[MGGAC] BaSr3Sn2O8 (space group Cm): electron effective mass = 0.42 m_e
[DFT-PBEsol] orthorhombic KZrF5 (space group Immm, orthorhombic) (remark: doubtful): electron effective mass = 2.70 m_e
[DFT-r2SCAN] triclinic InGa3Al4SbAs7 (space group P1, triclinic): electron effective mass = 0.09 m_e
[DFT-r2SCAN] rhombohedral KInSbH (space group R3m, rhombohedral): electron effective mass = 0.09 m_e
[DFT-PBEsol] monoclinic Li6P2Te7Se (space group Pm, monoclinic): electron effective mass = 0.58 m_e
[DFT-HSE06] rhombohedral Tl2MnSnCl6 (space group R-3, rhombohedral) (remark: not the ground state): electron effective mass = 0.60 m_e
[DFT-r2SCAN] hexagonal RbLuO2 (space group P63/mmc, hexagonal) (remark: doubtful: two programs disagree under PBEsol): electron effective mass = 0.58 m_e
[DFT-r2SCAN] chalcopyrite CdSiAs2: electron effective mass = 0.08 m_e
[DFT-r2SCAN] triclinic Ba2Zn2PSbO (space group P1, triclinic): electron effective mass = 0.27 m_e
[MVS] cubic K2NaIrH6 (space group Fm-3m, cubic): electron effective mass = 0.53 m_e
[r2SCAN-L] monoclinic SnGeZrF8 (space group Cm, monoclinic) (remark: doubtful): electron effective mass = 1.35 m_e
[DFT-r2SCAN] rhombohedral Zn2HfSiO6 (space group R3, rhombohedral): electron effective mass = 0.38 m_e
[DFT-r2SCAN] Ru2OsP12 (space group P1): electron effective mass = 0.48 m_e
[r2SCAN+D4] orthorhombic AgAlTeSe (space group I212121, orthorhombic): electron effective mass = 0.16 m_e
[r2SCAN+rVV10] monoclinic BiRhBr6 (space group C2, monoclinic), 2D sheet, number of layers: 1: electron effective mass = 3.31 m_e
[DFT-r2SCAN] Cs2I3BrF2 (space group I4mm): electron effective mass = 0.43 m_e